According to phonons alone in PBEsol, at 300 K, CaIrH3 (space group Pm-3m) has an electron mean free path λ (300 K) of 48.9 nm.
According to phonons alone in PBEsol, at 300 K, Y2CuSi3 (space group Imm2) has an electron mean free path λ (300 K) of 8.7 nm.
According to phonons alone in PBEsol, at 300 K, Ta5Mo2Re (space group P4/mmm) has an electron mean free path λ (300 K) of 14.9 nm.
At the phonons alone in r2SCAN, at 300 K level, cubic antiperovskite La3AlN shows an electron mean free path λ (300 K) of 6.0 nm.
At the phonons alone in PBEsol, at 300 K level, HfTiMoB2 (space group Amm2) shows an electron mean free path λ (300 K) of 5.5 nm.
According to phonons alone in PBEsol, at 300 K, La2YbTh2 (space group R-3m) has an electron mean free path λ (300 K) of 3.5 nm.
According to phonons alone in PBEsol, at 300 K, CdI2-type titanium ditelluride has an electron mean free path λ (300 K) of 6.1 nm.
According to phonons alone in PBEsol, at 300 K, Pd5InP (space group P4/mmm) has an electron mean free path λ (300 K) of 28.7 nm.
At the phonons alone in PBEsol, at 300 K level, Sc4SnCN2 (space group P3m1) shows an electron mean free path λ (300 K) of 9.7 nm.
According to phonons alone in PBEsol, at 300 K, SrPt3P (space group P4mm) has an electron mean free path λ (300 K) of 5.1 nm.
At the phonons alone in PBEsol, at 300 K level, BaCu2Ga (space group R-3m) shows an electron mean free path λ (300 K) of 6.0 nm.
According to phonons alone in r2SCAN, at 300 K, Hf2CuSb3 (space group P-4m2) has an electron mean free path λ (300 K) of 4.7 nm.
At the phonons alone in PBEsol, at 300 K level, RhIr3Al4 (space group P4/mmm) shows an electron mean free path λ (300 K) of 85.6 nm.
At the phonons alone in PBEsol, at 300 K level, LuAlC (space group Cmcm) shows an electron mean free path λ (300 K) of 24.1 nm.
According to phonons alone in PBEsol, at 300 K, CsNi2P2 (space group I4/mmm) has an electron mean free path λ (300 K) of 5.4 nm.
According to phonons alone in PBEsol, at 300 K, YCuSn (space group P6_3mc) has an electron mean free path λ (300 K) of 29.6 nm.
At the phonons alone in PBEsol, at 300 K level, Hf2TaTc2Ir (space group P4/mmm) shows an electron mean free path λ (300 K) of 20.1 nm.
At the phonons alone in PBEsol, at 300 K level, BaPt (space group P6_3/mmc) shows an electron mean free path λ (300 K) of 19.7 nm.
According to phonons alone in PBEsol, at 300 K, MgRhCd (space group I4mm) has an electron mean free path λ (300 K) of 17.0 nm.
At the phonons alone in PBEsol, at 300 K level, AcNiSi3 (space group I4mm) shows an electron mean free path λ (300 K) of 15.3 nm.
According to phonons alone in PBEsol, at 300 K, Ti2W3Tc (space group P4/mmm) has an electron mean free path λ (300 K) of 11.1 nm.
According to phonons alone in PBEsol, at 300 K, RaPtSb (space group P-6m2) has an electron mean free path λ (300 K) of 3.4 nm.
According to phonons alone in r2SCAN, at 300 K, Nb2TcOs (space group Fm-3m) has an electron mean free path λ (300 K) of 3.7 nm.
At the phonons alone in PBEsol, at 300 K level, LiPt (space group P63/mmc) shows an electron mean free path λ (300 K) of 25.8 nm.
According to phonons alone in PBEsol, at 300 K, LuIn2 (space group Cmmm) has an electron mean free path λ (300 K) of 10.0 nm.
According to phonons alone in PBEsol, at 300 K, Hf2Ga (space group I4/mcm) has an electron mean free path λ (300 K) of 3.7 nm.
According to phonons alone in PBEsol, at 300 K, Th2Be2AlSi (space group Imm2) has an electron mean free path λ (300 K) of 4.5 nm.
At the phonons alone in PBEsol, at 300 K level, LaRhN (space group P4/mmm) shows an electron mean free path λ (300 K) of 10.7 nm.
According to phonons alone in PBEsol, at 300 K, Sc2NF2 (space group P-3m1) has an electron mean free path λ (300 K) of 7.7 nm.
At the phonons alone in PBEsol, at 300 K level, YbZnGaH (space group P4/nmm) shows an electron mean free path λ (300 K) of 7.3 nm.
According to phonons alone in PBEsol, at 300 K, Pt2Zn (space group I4/mmm) has an electron mean free path λ (300 K) of 19.6 nm.
At the phonons alone in PBEsol, at 300 K level, rock-salt thorium mononitride shows an electron mean free path λ (300 K) of 7.8 nm.